Simulation summary

PBEsol+D3 predicts that BaLaCuS2Se [Cmcm, No. 63] has a hole mass (harmonic mean over directions) of 0.644 m_e.
BEEF-vdW gives LiYPdSn [F-43m, No. 216] (remark: doubtful: the gap is so narrow that the bands may be inverted) a hole mass (harmonic mean over directions) of 0.236 m_e.
r²SCAN predicts that Na5CuO2Te [P4/mmm, No. 123] has a hole mass (harmonic mean over directions) of 1.239 m_e.
BEEF-vdW gives tricalcium silicate [P-43m, No. 215] (remark: doubtful) a hole mass (harmonic mean over directions) of 2.140 m_e.
BLYP predicts that CsAgCaTe2 [I-4m2, No. 119] has a hole mass (harmonic mean over directions) of 0.954 m_e.
PBEsol gives InAl3AsSb3 [R3m, No. 160] a hole mass (harmonic mean over directions) of 0.121 m_e, a shear modulus (Hill average) of 28.30 GPa, a Young's modulus (Hill average) of 72.28 GPa, an elastic constant C11 of 97.19 GPa and an elastic constant C12 of 35.25 GPa.
PBEsol predicts that LiYSSe [R3m, No. 160] has a hole mass (harmonic mean over directions) of 0.756 m_e, a shear modulus (Hill average) of 29.46 GPa, a Young's modulus (Hill average) of 73.53 GPa, an elastic constant C11 of 107.9 GPa and an elastic constant C12 of 30.86 GPa.
r²SCAN predicts that Cu2Al2SO3 [Pm] (remark: doubtful) has a hole mass (harmonic mean over directions) of 0.742 m_e.
LDA gives Li2SOH2 [Pmn2_1, No. 31] a hole mass (harmonic mean over directions) of 0.830 m_e.
PBEsol gives MgHgZn2S4 [R3m, No. 160] a hole mass (harmonic mean over directions) of 0.449 m_e, a shear modulus (Hill average) of 22.64 GPa, a Young's modulus (Hill average) of 60.98 GPa, an elastic constant C11 of 97.88 GPa and an elastic constant C12 of 51.78 GPa.
r2SCAN+rVV10 gives Sn2Pb3SeTe4 [R3m, No. 160] (remark: doubtful) a hole mass (harmonic mean over directions) of 0.077 m_e.
PBEsol+U gives Mg3Zn2O5 [C2/m] (remark: doubtful) a hole mass (harmonic mean over directions) of 1.058 m_e.
SOGGA gives lanthanum scandate [P-6m2, No. 187] a hole mass (harmonic mean over directions) of 1.476 m_e, a shear modulus (Hill average) of 37.93 GPa, a Young's modulus (Hill average) of 102.7 GPa, an elastic constant C11 of 157.8 GPa and an elastic constant C12 of 104.9 GPa.
LDA gives Ca4PBr5 [C2/m, No. 12] (remark: doubtful) a hole mass (harmonic mean over directions) of 0.718 m_e.
LDA gives zinc cyanamide [R-3m, No. 166] (remark: doubtful) a hole mass (harmonic mean over directions) of 0.892 m_e.
r²SCAN gives KHgF [P4/nmm, No. 129] a hole mass (harmonic mean over directions) of 0.307 m_e.
PBEsol predicts that CsLiZrBr4Cl2 [C2, No. 5] (remark: doubtful) has a hole mass (harmonic mean over directions) of 5.222 m_e.
PBEsol gives CaSn2Se3 [P-3m1, No. 164] (remark: doubtful: the gap is so narrow that the bands may be inverted) a hole mass (harmonic mean over directions) of 0.133 m_e.
PBEsol predicts that CsRbZnS [F-43m, No. 216] has a hole mass (harmonic mean over directions) of 1.006 m_e, a shear modulus (Hill average) of 8.45 GPa, a Young's modulus (Hill average) of 21.87 GPa, an elastic constant C11 of 24.60 GPa and an elastic constant C12 of 14.26 GPa.
HISS gives Ba2CaB2Se4S2 [P-1, No. 2] a hole mass (harmonic mean over directions) of 0.629 m_e, a highest zone-centre vibration of the computed cell of 864.6 cm⁻¹ and an energy of mixing from Ba2CaB2S6 and Ba2CaB2Se6 in the C2/m structure of 1.131 meV/atom.
MS2 gives Al5N2P3 [Imm2, No. 44] a hole mass (harmonic mean over directions) of 0.487 m_e.
rVV10 gives Al4SeS3 [Cm, No. 8] a hole mass (harmonic mean over directions) of 0.517 m_e, a shear modulus (Hill average) of 18.45 GPa, a Young's modulus (Hill average) of 46.87 GPa and a Poisson's ratio (Hill average) of 0.270.
r²SCAN gives Zn2HfO4 [Fd-3m, No. 227] (remark: doubtful) a hole mass (harmonic mean over directions) of 1.683 m_e.
r2SCAN+D3(BJ)-ATM predicts that Sc2InAl3N6 [Pm, No. 6] has a hole mass (harmonic mean over directions) of 0.550 m_e.
r²SCAN predicts that AuGaSSe [I2_12_12_1, No. 24] has a hole mass (harmonic mean over directions) of 0.868 m_e.
r2SCAN+D3(BJ) predicts that Ba5V4O15 [P-3m1, No. 164] has a hole mass (harmonic mean over directions) of 1.331 m_e.
PBEsol predicts that LiHfIrSi [F-43m] has a hole mass (harmonic mean over directions) of 0.667 m_e, a shear modulus (Hill average) of 82.31 GPa, a Young's modulus (Hill average) of 213.7 GPa, an elastic constant C11 of 248.2 GPa and an elastic constant C12 of 140.4 GPa.
r²SCAN predicts that Ga2AlAsSb2 [Imm2] has a hole mass (harmonic mean over directions) of 0.135 m_e.
r²SCAN predicts that Sc6GaN7 [Immm] has a hole mass (harmonic mean over directions) of 0.406 m_e.
PBEsol gives In2SiGeO7 [Imma, No. 74] (remark: doubtful) a hole mass (harmonic mean over directions) of 4.448 m_e.
SCAN gives MgSnS2 [P3m1, No. 156] a hole mass (harmonic mean over directions) of 0.761 m_e.
TASK predicts that LiZrRuBi [F-43m, No. 216] has a hole mass (harmonic mean over directions) of 0.594 m_e.